Computed values

an additional rhenium atom in the amorphous Ta4N5 matrix (largest interstitial voids as initial sites, relaxed, arithmetic mean over sites) was studied in DFT-r2SCAN (remark: this method missed its lab check; a learned potential made the glass; the glass settled further at some sites; other atoms move most in some hops; single hops understate the barrier to diffusion), where its minimum migration energy for one hop equals 1.48 eV and its E_sol(TS) of the lowest-barrier hop, ref. bulk Re equals 3.13 eV.